First-principles data

amorphous Ga-Zn mixed oxide with a molar Ga-to-Zn ratio of 2:1, O atom (bonded to 2 Ga and 1 Zn; to 3 Ga and 1 Zn without the defect; 3.06 Å from the defect) at an O vacancy (charge +2; the missing O was bonded to 2 Ga and 1 Zn; nearest metals Ga at 2.1 Å, Zn at 2.1 Å, Ga at 2.5 Å, Zn at 2.8 Å and Ga at 3.1 Å); LAK on r2SCAN geometries (remark: such values missed their lab check; a learned potential made the glass; includes a lasting rearrangement of the glass); electric quadrupole coupling constant C_Q of the O-17 nucleus 4.00 MHz
amorphous In-Ga mixed oxide with a molar In-to-Ga ratio of 2:1, O atom (bonded to 2 In and 2 Ga; 3.57 Å from the defect) at an O vacancy holding one H (charge +1; as H on metal; the missing O was bonded to 2 In and 2 Ga; nearest metals Ga at 2.0 Å, In at 2.0 Å, In at 2.2 Å, Ga at 2.5 Å and Ga at 3.7 Å); DFT (r2SCAN) (remark: such values missed their lab check; a learned potential made the glass; the sign means little, as η is near 1); electric quadrupole coupling constant C_Q of the O-17 nucleus 3.86 MHz; asymmetry η_Q of the quadrupole coupling tensor 0.92
amorphous Ga-Zn mixed oxide with a molar Ga-to-Zn ratio of 5:1, O atom (neighbours Ga at 1.84 Å (which has 4 O), Ga at 1.94 Å (3 O), Ga at 1.98 Å (3 O); 2.49 Å from the defect) at an O vacancy with one H 2.0 Å away (charge -1; as H on metal; the missing O was bonded to 3 Ga; the metals nearest to the vacant site are Ga at 1.2 Å, Ga at 1.5 Å, Ga at 2.9 Å, Ga at 3.3 Å and Ga at 3.5 Å); DFT (r2SCAN) (remark: such values missed their lab check; a learned potential made the glass; metals trap two of the electrons; includes a lasting rearrangement of the glass); electric quadrupole coupling constant C_Q of the O-17 nucleus 5.89 MHz; asymmetry η_Q of the quadrupole coupling tensor 0.47
amorphous InGaZnO_x (In/Ga/Zn molar ratio 3/2/1), O atom (bonded to 2 In and 1 Ga at 1.83 to 2.20 Å), quenched, defect-free, sample ID 5; DFT (r2SCAN) (remark: such values missed their lab check; a learned potential made the glass); electric quadrupole coupling constant C_Q of the O-17 nucleus 5.09 MHz; asymmetry η_Q of the quadrupole coupling tensor 0.69
amorphous In-Ga-Zn oxide (In:Ga:Zn = 3:1:2), O atom (bonded to 1 In, 1 Ga and 1 Zn; 2.91 Å from the defect) at an O vacancy holding one H (charge -1; as H on metal; the missing O was bonded to 1 In and 3 Zn; nearest metals Zn at 1.7 Å, Zn at 1.9 Å, In at 2.0 Å, Zn at 2.1 Å and Zn at 3.3 Å); DFT (r2SCAN) (remark: such values missed their lab check; a learned potential made the glass; it may ionize in a larger cell; metals trap two of the electrons, and in HSE06 such forms are almost never as stable as charge +1); electric quadrupole coupling constant C_Q of the O-17 nucleus 5.87 MHz; asymmetry η_Q of the quadrupole coupling tensor 0.15
amorphous In-Ga-Zn oxide (In:Ga:Zn = 2:1:2), O atom (bonded to 2 In and 1 Ga; to 2 In and 2 Ga without the defect; 2.58 Å from the defect) at an O vacancy with one H 3.2 Å away (charge -1; as H on metal; the missing O was bonded to 1 In, 1 Ga and 2 Zn; the metals nearest to the vacant site are Ga at 1.5 Å, In at 1.9 Å, Zn at 2.2 Å, In at 3.0 Å and In at 3.6 Å); HSE06 on r2SCAN geometries (remark: such values missed their lab check; a learned potential made the glass; metals trap two of the electrons, and in HSE06 such forms are almost never as stable as charge +1); electric quadrupole coupling constant C_Q of the O-17 nucleus 4.63 MHz
amorphous Ga-Zn mixed oxide with a molar Ga-to-Zn ratio of 1:5, O atom (bonded to 4 Zn at 1.93 to 2.08 Å), quenched, defect-free, sample ID 4; HSE06 on r2SCAN geometries (remark: such values missed their lab check; a learned potential made the glass); electric quadrupole coupling constant C_Q of the O-17 nucleus 4.06 MHz
amorphous In-Ga mixed oxide with a molar In-to-Ga ratio of 1:5, O atom (bonded to 3 Ga; 3.67 Å from the defect) at an O vacancy with two H 4.2 and 7.2 Å away (charge +2; as one H on metal and a hydroxyl; the missing O was bonded to 3 Ga; the metals nearest to the vacant site are Ga at 1.9 Å, Ga at 2.2 Å, Ga at 2.3 Å, Ga at 3.0 Å and Ga at 3.0 Å); DFT (r2SCAN) (remark: such values missed their lab check; a learned potential made the glass); electric quadrupole coupling constant C_Q of the O-17 nucleus 5.34 MHz; asymmetry η_Q of the quadrupole coupling tensor 0.45
amorphous InGaZnO_x (In/Ga/Zn molar ratio 4/2/3), O atom (bonded to 3 In; to 4 In without the defect; 2.36 Å from the defect) at an O vacancy (charge +2; the missing O was bonded to 2 In, 1 Ga and 1 Zn; nearest metals In at 2.1 Å, Zn at 2.3 Å, Ga at 2.5 Å, In at 2.7 Å and In at 3.4 Å); HSE06 on r2SCAN geometries (remark: such values missed their lab check; a learned potential made the glass); electric quadrupole coupling constant C_Q of the O-17 nucleus 4.56 MHz
In2O3 with an amorphous structure, O atom (bonded to 3 In at 2.05 to 2.12 Å), quenched, defect-free, sample ID 6; HSE06 on r2SCAN geometries (remark: such values missed their lab check; a learned potential made the glass); electric quadrupole coupling constant C_Q of the O-17 nucleus 4.40 MHz
amorphous Ga-Zn oxide (Ga:Zn = 1:1), O atom (bonded to 1 Ga and 2 Zn at 1.81 to 2.05 Å), defect-free, quenched sample 3; DFT (r2SCAN) (remark: such values missed their lab check; a learned potential made the glass); electric quadrupole coupling constant C_Q of the O-17 nucleus 3.62 MHz; asymmetry η_Q of the quadrupole coupling tensor 0.81
amorphous In-Ga oxide (In:Ga = 3:1), O atom (bonded to 3 In and 1 Ga at 2.02 to 2.37 Å), defect-free, quenched sample 6; HSE06 on r2SCAN geometries (remark: such values missed their lab check; a learned potential made the glass); electric quadrupole coupling constant C_Q of the O-17 nucleus 2.45 MHz
amorphous In-Zn mixed oxide with a molar In-to-Zn ratio of 1:5, O atom (bonded to 1 In and 3 Zn; 2.40 Å from the defect) at interstitial H (charge -1; as H on metal; nearest metals Zn at 1.6 Å, Zn at 1.8 Å, Zn at 2.2 Å, Zn at 3.3 Å and Zn at 3.3 Å); HSE06 on r2SCAN geometries (remark: such values missed their lab check; a learned potential made the glass; usually not the lowest form at this charge; includes a lasting rearrangement of the glass); electric quadrupole coupling constant C_Q of the O-17 nucleus 2.33 MHz
amorphous In-Zn mixed oxide with a molar In-to-Zn ratio of 2:1, O atom (bonded to 1 In and 3 Zn; 3.87 Å from the defect) at interstitial H (charge -1; as a hydroxyl; nearest metals Zn at 2.5 Å, In at 2.5 Å, Zn at 2.5 Å, In at 2.9 Å and Zn at 3.1 Å); DFT (r2SCAN) (remark: such values missed their lab check; a learned potential made the glass; it may ionize in a larger cell; metals trap two of the electrons, and in HSE06 such forms are almost never as stable as charge +1); electric quadrupole coupling constant C_Q of the O-17 nucleus 1.98 MHz; asymmetry η_Q of the quadrupole coupling tensor 0.49
amorphous InGaZnO_x (In/Ga/Zn molar ratio 1/2/1), O atom (bonded to 2 Ga and 1 Zn; 3.24 Å from the defect) at interstitial H (charge -1; as H on metal; nearest metals Zn at 1.6 Å, Ga at 1.9 Å, Ga at 3.0 Å, Ga at 3.1 Å and Ga at 3.2 Å); LAK on r2SCAN geometries (remark: such values missed their lab check; a learned potential made the glass; usually not the lowest form at this charge); electric quadrupole coupling constant C_Q of the O-17 nucleus 4.77 MHz
amorphous In-Zn mixed oxide with a molar In-to-Zn ratio of 1:1, O atom (bonded to 3 In and 1 Zn; 2.99 Å from the defect) at an O vacancy with one H 4.1 Å away (charge -1; as H on metal; the missing O was bonded to 2 In and 2 Zn; the metals nearest to the vacant site are Zn at 1.6 Å, In at 1.8 Å, In at 2.5 Å, In at 3.1 Å and Zn at 3.3 Å); HSE06 on r2SCAN geometries (remark: such values missed their lab check; a learned potential made the glass; metals trap two of the electrons, and in HSE06 such forms are almost never as stable as charge +1); electric quadrupole coupling constant C_Q of the O-17 nucleus -2.75 MHz